DFT results

trigonal Al2MnV6Hf3 (space group P3m1, #156) | r2SCAN meta-GGA | incompressibility: 102 GPa
rhombohedral Fe9Cs6O16 (space group R32, #155) | r2SCAN+U | incompressibility: 69 GPa
trigonal Zn2Re6Zr3Hf (space group P3m1, #156) | r2SCAN meta-GGA | incompressibility: 215 GPa
orthorhombic Mn2SiN3 (space group Cmc21, #36) | r2SCAN meta-GGA | incompressibility: 166 GPa
Ca2Ge (space group Fm-3m) | r2SCAN meta-GGA | incompressibility: 38 GPa
orthorhombic LiSi2N3 (space group Imm2, #44) | r2SCAN meta-GGA | incompressibility: 167 GPa
orthorhombic CoAs2 (space group Pnnm, #58) | r2SCAN meta-GGA | incompressibility: 140 GPa
orthorhombic W2Ni2O9 (space group Cmc21, #36) | r2SCAN+U | incompressibility: 34 GPa